{"compound": "F on O's site in amorphous InGaZnO4", "system": "at an O site originally bonded to Ga at 1.93 Å, Zn at 1.95 Å, Ga at 1.97 Å", "method": "DD-PBE0", "remark": "a learned potential made the glass; not checked against measurements; one site in one model", "energy of reaction of ½F₂ with the oxygen vacancy of charge 0 to give a filled site of charge +1 (Fermi level at the bottom of the conduction band, negative if energetically favourable) [eV]": -4.78, "energy of reaction of ½F₂ with the oxygen vacancy of charge +2 to give a filled site of charge +1 (Fermi level at the bottom of the conduction band, negative if energetically favourable) [eV]": -4.41}